DFT-HSE06 gives CsAlSeS (Cc) a calculated energy band gap of 4.12 eV. DFT-HSE06 gives TlSbSe2 (C2/c) a calculated energy band gap of 1.01 eV. As measured, TlSbSe2 (monoclinic, P21) has a band gap of 0.82 eV (single crystal).